Computed values

When an O atom (bonded to 2 In and 2 Zn at 1.94 to 2.34 Å) in amorphous In-Zn-O with In:Zn = 1:1 (quenched sample no. 3, free of defects) is calculated with DFT (r2SCAN) (remark: such values missed their lab check; a learned potential made the glass), the ¹⁷O quadrupolar coupling constant C_Q is -1.75 MHz and the electric-field-gradient (EFG) asymmetry η is 0.63. When S on Si's site next to interstitial Cl in diamond cubic Si (space group Fd-3m) (charge 0, spin 1/2, about Cs symmetry, nucleus: S with 2 Si at 2.18 Å, part of the defect, 3.28 Å from the atom with the most spin) is calculated with PBEsol on HSE06 geometries, the spin density integrated over the atom's Voronoi cell is 0.020 electrons. When interstitial molecular H2 in amorphous indium gallium oxide (In:Ga = 1:5) is calculated with HISS (remark: a learned potential made the glass; not checked against measurements), the standard deviation across sites next to voids of the minimum single-jump diffusion barrier of H2 (q = 0) is 0.39 eV and the H2 dissociation barrier standard deviation (lowest single hop to M–H + OH, over sites next to voids, defect charge 0) is 0.23 eV. We ran LAK on r2SCAN geometries on an O atom (bonded to 1 In, 1 Ga and 2 Zn; to 1 In, 1 Ga and 1 Zn without the defect; 3.52 Å from the defect) at interstitial H (charge +1; as a hydroxyl; nearest metals Ga at 2.3 Å, Ga at 2.5 Å, Zn at 2.7 Å, Ga at 3.3 Å and In at 3.3 Å) in amorphous In-Ga-Zn oxide (In:Ga:Zn = 2:1:2) (remark: such values missed their lab check; a learned potential made the glass; includes a lasting rearrangement of the glass) and found that its ¹⁷O quadrupolar coupling constant C_Q is -2.29 MHz. When an isolated system of one neutral silicon atom and one neutral bismuth atom (ΔE = E_pair − ΣE_atom, lowest electronic state identified) is calculated with scalar-relativistic ωB97M-V (remark: not checked against measurements; lacks spin-orbit coupling, which matters here), the E_int at R = 1 Å is 145.0 eV, the E_int at R = 1.1 Å is 94.46 eV, the E_int at R = 1.2 Å is 62.55 eV, the E_int at R = 1.3 Å is 41.59 eV, the E_int at R = 1.4 Å is 27.36 eV and the E_int at R = 1.5 Å is 17.52 eV. We ran CCSD(T)-corrected RPA+rSE//r2SCAN+rVV10 on acetylacetone (enol) adsorbed on bare β-Si3N4(0001) (molecular adsorption, coverage 0.67 nm⁻²) (remark: not checked against measurements; the surface is metastable, as it has a lower form; at best metastable, as a reacted form is lower in r2SCAN+rVV10) and found that its energy of adsorption, negative when adsorption is favorable is -3.98 eV. We ran RPBE//rev-vdW-DF2 on O(ads) on Ru(0001) with an existing CO coverage of 7.9 nm⁻² (slab area 1.02 × 10⁻¹⁴ cm² per cell) (remark: the same calculation in rev-vdW-DF2 missed its lab check on clean surfaces) and found that its formation energy referenced to gas-phase H2O and H2 is 0.68 eV and its adsorption energy relative to that on the clean surface (positive = destabilized) is 0.86 eV. When C on the Zr site in baddeleyite (zirconium dioxide) (within the RTA at T = 300 K, neutral vacancy-interstitial-type complex with carbon off-center, concentration 1x10^20 cm^-3) is calculated with r2SCAN + T-matrix and Boltzmann transport (remark: this method missed its lab check; the host's anharmonic force constants fit less well than usual), the frequency up to which the spectral thermal conductivity integrates to 50% of κ_lat is 2.6 THz and the phonon mean free path Λ corresponding to a normalized cumulative thermal conductivity of 50% is 20 nm. When ring-opening reaction of cyclo[CCCHCHCH]* to adsorbed CHCHCHCC over Mo(111) is calculated with harmonic transition-state theory on optB88-vdW//rev-vdW-DF2 (remark: the same calculation in rev-vdW-DF2 missed its lab check on barriers), the log10(k_f/s⁻¹) at 200 °C is 3.9, the log10(k_f/s⁻¹) at 300 °C is 5.6, the log10(k_f/s⁻¹) at 400 °C is 6.8 and the log10 of the reverse rate constant in s⁻¹ at 300 °C is 2.9. When a full inhibitor layer of butylamine (bound by BuNH2 + OH* → C4H10N* + H2O) on amorphous HfO2 with 6.7 OH per nm² (1.19 nm² cell, 4.2 molecules per nm²) is calculated with r2SCAN+rVV10 (remark: this method missed its lab check on layers' densities and losses; one patch of a glass that a learned potential made; the full layer is unfavourable at 200 °C and 100 Pa), the mean reaction energy per molecule is 0.39 eV and the ΔE for re-adding the most weakly bound molecule to the layer is 0.42 eV. When Mn diffusion along the Σ11 (113)[1-10] symmetric tilt grain boundary in fcc Cu is calculated with DFT (PBEsol) (remark: the same calculation in r2SCAN missed its lab check), the Arrhenius activation energy for diffusion along [1-10], including any point-defect formation term is 1.44 eV, the Arrhenius activation energy for diffusion along [33-2], including any point-defect formation term is 1.94 eV, the activation energy in the easiest direction minus the bulk value is -0.59 eV and the activation energy in the easiest direction minus the bulk value, plus the segregation energy is -0.66 eV. We ran transition-state theory on HSE06-D3(BJ)//r2SCAN+rVV10 on bis(ethylcyclopentadienyl)ruthenium adsorbed on a full inhibitor layer of aniline (bound by aniline + OH* → C6H6N* + H2O; 3.6 per nm²), less one molecule per cell, on (0001) surface of wurtzite CoO bearing 5.7 bridging OH groups per square nanometre, representing cobalt native oxide (1.40 nm² of surface per supercell) (remark: not checked against measurements; the reference layer relaxed to a lower form; with estimated vibrations) and found that its activation energy of non-dissociative desorption at 250 °C (Arrhenius) is 1.00 eV, its log10 of the molecular desorption rate constant in s⁻¹ at 150 °C is 6.3, its log10 of the molecular desorption rate constant in s⁻¹ at 250 °C is 8.6 and its log10 of the molecular desorption rate constant in s⁻¹ at 350 °C is 10.2. When an isolated system of one neutral titanium atom and one neutral rhodium atom (ΔE = E_pair − ΣE_atom, lowest electronic state identified) is calculated with scalar-relativistic ωB97M-V (remark: not checked against measurements), the E_int at R = 0.6 Å is 952.5 eV, the E_int at R = 0.7 Å is 531.2 eV, the E_int at R = 0.8 Å is 298.9 eV, the E_int at R = 0.9 Å is 173.1 eV, the E_int at R = 1 Å is 102.1 eV and the E_int at R = 1.1 Å is 60.09 eV. We ran ωB97M-V/SMD//B3LYP-D4 with no outer waters on the aqueous conversion of [Co(NH3)3(H2O)3]²⁺ (octahedral, quartet) to [Co(NH3)3(H2O)2]²⁺ (trigonal bipyramidal, quartet) (reaction balanced with liquid water) (remark: not checked against measurements) and found that its standard Gibbs energy change at 25 °C is 8.3 kJ/mol. We ran PBE0-D3(BJ)/SMD//B3LYP-D4 on the aqueous cleavage of the Si-O bond of Si(CH3)-O at a corner of the cage Si4O6, whose other corners bear H (a cluster model of a low-k organosilicate) by HF with H3O⁺ (3 further explicit waters, etchant at 1 mol/L, its parts already together, associative path) (remark: this method missed its lab check) and found that its Gibbs free energy barrier at 25 °C (largest rise from the reactants or any preceding minimum) is 75.8 kJ/mol and its common logarithm of the transition-state theory (TST) rate per bond per second with 1 molar pre-associated etchant at 25 °C is -0.5. When interstitial Cu in zinc blende gallium antimonide (space group F-43m, cubic) is calculated with r2SCAN+rVV10 with HSE06 band edges (remark: a lower state may be missing; the guest may have taken a host atom's site), the q_min (lowest stable charge state) is -1 e. We ran PBE0-D3(BJ) on the gas-phase reaction BH2(OtBu) → BH2 + OtBu and found that its d_reactant(B-O), leaving ligand is 1.338 Å, its total Wiberg-Mayer bond order to the dissociating ligand is 1.32, its relaxed force constant of the breaking bond is 702 N/m, its q_Bader(leaving ligand) in the reactant is -0.77 e and its D_e to unrelaxed fragments is 602 kJ/mol. We ran r2SCAN ΔSCF on r2SCAN+rVV10 geometries on an F atom (bonded to Xe, and to Al of the surface) of intact adsorbed XeF2 on clean α-Al2O3(0001) (surface coverage 0.73 nm⁻²) (remark: its lab check passed, but had no case like this; at best metastable, as a reacted form is lower; less sure, as electrons probably drifted into a level that the hole pulls down) and found that its E_B(F 1s) (adsorbate-free surface E_vac = 0, calibrated to one experimental line) is 690.87 eV. We ran LAK + Boltzmann transport with a constant mean free path on copper(II) selenide (space group Cmcm, orthorhombic) (crystal structure from r²SCAN, cell edges a, b, c in order of increasing length) (remark: the same calculation in r2SCAN missed its lab check; so anisotropic that a polycrystal's value can lie far from the mean) and found that its Hall carrier density at 295 K from the absolute value of the average Hall coefficient is 1.10 ×10²² cm⁻³ and its Hall-effect mobility at 295 K per nm of carrier mean free path is 2.32 cm² V⁻¹ s⁻¹. We ran harmonic transition-state theory on optB88-vdW//rev-vdW-DF2 on the reaction WCl2* → WCl* + Cl* on Si-terminated tetragonal WSi2(112) (remark: the same calculation in rev-vdW-DF2 missed its lab check on barriers) and found that its log10(k_f/s⁻¹) at 200 °C is 12.4, its log10(k_f/s⁻¹) at 300 °C is 12.4, its log10(k_f/s⁻¹) at 400 °C is 12.4 and its base-10 logarithm of the per-site reverse rate constant in s⁻¹ at 300 °C and unit coverages is 8.5. When N-substituted Si3Ge (P-4m2, 12.5% of the Ge sublattice, dopant concentration 1.5×10²¹ cm⁻³) (ordered alloy, periodic array of neutral dopants, at the undoped r2SCAN lattice, site symmetry m, no spin-orbit coupling) is calculated with DFT (r2SCAN) (remark: not checked against measurements; another form is close in energy, and other methods may prefer it; the conduction band edge is ill-defined), the shift on doping of the fourth-lowest level into which the conduction band edge splits (majority spin) is 0.787 eV and the spectral weight of the fourth-lowest level into which the conduction band edge splits (majority spin) is 18 %. When O_i in a-InGaZnO4 (quench rate 270 K/ps) (at a site where it rests at charge 0 as a peroxide ion, with O bonded to Ga at 1.90 Å, Ga at 2.04 Å, and O bonded to In at 2.31 Å, Zn at 2.31 Å, In at 2.63 Å, Fermi level at the conduction band minimum, against ½O2) is calculated with DD-PBE0 (remark: a learned potential made the glass; not checked against measurements, and a related check on crystals missed; a single hole may be bound too weakly; one site in one model), the E_f (q = -1) is 0.18 eV. When gaseous SnHI3 (name: hydridotriiodotin) is calculated with r2SCAN-D4//ωB97X-D3(BJ) (remark: not checked against measurements), the vertical IP is 9.00 eV, the adiabatic ionization energy is 9.00 eV and the electron affinity (adiabatic) is 2.46 eV. When an antiparallel bilayer of ZrS2 on GaSe midway between AbbA BaC and AbbA CbA stacking (stacking sequence read from the bottom up, capital letters denote anions, lattice-matched by strain) is calculated with DFT (LDA) (remark: not checked against measurements), the sliding energy relative to the AbbA BaC registry is 2.98 meV per unit cell, the interlayer gap Δz between the interfacial atomic planes is 3.057 Å and the potential step (top vacuum minus bottom vacuum) is -130.7 mV. We ran DFT (r2SCAN) on an In atom (neighbours O at 2.09, 2.09, 2.12, 2.21 and 2.30 Å; nearest metal Ga at 3.11 Å; 4.92 Å from the defect) at an O vacancy (charge +1; the missing O was bonded to 3 Ga and 1 Zn; nearest metals Ga at 1.7 Å, Ga at 2.0 Å, Ga at 2.4 Å, Zn at 2.6 Å and Ga at 3.6 Å) in a-InGaZnO (In:Ga:Zn = 1:4:1) (remark: a learned potential made the glass; this form is never the stable one in HSE06) and found that its N_s↑ − N_s↓ in the atom's PAW sphere is 0.005 electrons, its l = 1 projected spin population in the atom's PAW augmentation sphere is 0.002 electrons and its d component of the site-projected spin magnetisation (PAW sphere) is 0.000 electrons. We ran r2SCAN+rVV10 on N2 adsorbed on the clean C54 TiSi2(001) surface (molecular adsorption, coverage 0.64 nm⁻²) (remark: the thin slab distorts; the surface is metastable, as it has a lower form; a bond of the surface opens) and found that its closest bonding distance of adsorbate N to surface Ti is 2.04 Å, its closest bonding distance of adsorbate N to surface Si is 1.76 Å and its largest Δd(N-N) on adsorption is 0.320 Å. We ran LAK + defect scattering theory on N substituting for Si in an off-center position in zirconium disilicide (space group Cmcm, orthorhombic) (Si site, Wyckoff 4c, nearest neighbor Si, d_NN = 2.39 Å) (remark: not checked against measurements) and found that its Δρ_0,avg/c in the dilute limit is 31.1 μΩ cm per at.%. We ran harmonic transition-state theory on optB88-vdW//rev-vdW-DF2 on the reaction cyclo[CH(SiCl)CHCHCHCH]* → cyclo[CH(Si)CHCHCHCH]* + Cl* on Si-terminated tetragonal MoSi2(112) (remark: the same calculation in rev-vdW-DF2 missed its lab check on barriers; the surface itself rearranges) and found that its log10(k_f/s⁻¹) at 200 °C is 7.5, its log10(k_f/s⁻¹) at 300 °C is 8.6, its log10(k_f/s⁻¹) at 400 °C is 9.3 and its base-10 logarithm of the per-site reverse rate constant in s⁻¹ at 300 °C and unit coverages is 7.3. We ran DFT (LDA) on wurtzite ZnO doped with Sn (4.17% of cation sites), charge-compensated by cation vacancies (4.17% of cation sites) (stress-free, Zn44Sn2O48 SQS supercell, one configuration) (remark: not checked against measurements) and found that its a is 3.217 Å and its c-axis lattice parameter is 5.085 Å. We ran r2SCAN+SOC + Boltzmann transport with a constant relaxation time on yttrium platinum boride (YPt2B) (space group P6222, hexagonal) (r²SCAN geometry) (remark: the same calculation in r2SCAN missed its lab check on Hall coefficients for a constant mean free path; the mean Hall coefficient's sign depends on the scattering that is assumed) and found that its 295 K ordinary Hall coeff. (low field, B along a, − for electrons, + for holes) is -20.3 ×10⁻¹⁰ m³/C, its low-field ordinary R_H (295 K, H ∥ c) is -38.9 ×10⁻¹⁰ m³/C and its orientationally averaged weak-field ordinary Hall coefficient at 295 K is -26.5 ×10⁻¹⁰ m³/C. We ran HSE06 ΔSCF on r2SCAN+rVV10 geometries on an F atom (in F5W; bonded to W; accepting 2 H bonds from N; one of 4 alike) of the adsorbed product of the step N-H* + WF6 → N-WF5* + HF on AlN(10-10), with one NH2 on each top Al and one H on each top N (coverage 1.08 per nm²) (remark: not checked against measurements; the product may have lower forms) and found that its F 1s binding energy shift relative to F bonded to W in gas-phase WF6 is -4.81 eV. We ran ωB97X-D3(BJ) on gaseous IrH(PF3)3⁻ (doublet, anion of: hydridotris(trifluorophosphine)iridium) and found that its Ir Hirshfeld charge is -0.31 e, its H Hirshfeld charge is -0.06 e, its Hirshfeld charge on each trifluorophosphine ligand is -0.21 e, its integrated spin density on the Ir atom (Hirshfeld partitioning) is 0.50, its integrated spin density on the H atom (Hirshfeld partitioning) is 0.08 and its Hirshfeld spin population on each trifluorophosphine ligand is 0.14.